First-principles data

With transition-state theory on HSE06-D3(BJ)//r2SCAN+rVV10, we obtain for the reaction Si3H8(g) → SiH(SiH3)2* + H* (dissociative adsorption; SiH(SiH3)2 goes to the Ge atom and H to the Si atom) at the two atoms of one dimer (bare Si and bare Ge) on clean Si(001)-2x1 (2.36 nm² cell) (remark: r2SCAN+rVV10 missed its lab check on barriers) a common logarithm of the rate constant in s⁻¹ for the adsorbed reactant to cross the barrier at 1000 °C of 10.3.